First-principles data

## In<sub>2</sub>O<sub>3</sub> (Pbcn), -1.2% uniaxial strain parallel to [001]
DFT (PBEsol) results
remark: doubtful
directionally averaged hole effective mass (harmonic mean): 2.179 m_0

## Cd<sub>2</sub>HgZnS<sub>4</sub> (P3m1)
PBE+D3(BJ) results
directionally averaged hole effective mass (harmonic mean): 0.266 m_0

## ZrGeSi<sub>4</sub>N<sub>8</sub> (Pm)
DFT (r2SCAN) results
directionally averaged hole effective mass (harmonic mean): 1.306 m_0

## InGaAlSb3 (Cm), Cm order with 57% unlike pairs
DFT (r2SCAN) results
directionally averaged hole effective mass (harmonic mean): 0.097 m_0
total energy with respect to the Cm configuration with 71% unlike-atom pairs: 6.391 meV per atom

## Mg3Y2As4 (P-43m)
mBJ results
directionally averaged hole effective mass (harmonic mean): 0.608 m_0

## Mg<sub>2</sub>LaTaO<sub>6</sub> (R-3), biaxially strained by -2% in the (0001) plane
DFT (PBEsol) results
remark: doubtful
directionally averaged hole effective mass (harmonic mean): 1.596 m_0

## La<sub>3</sub>NbO<sub>7</sub> (Cmcm)
DFT (PBE) results
directionally averaged hole effective mass (harmonic mean): 2.218 m_0

## Na<sub>2</sub>ZnSnO<sub>4</sub> (P1)
DFT (PBEsol) results
remark: doubtful
directionally averaged hole effective mass (harmonic mean): 1.775 m_0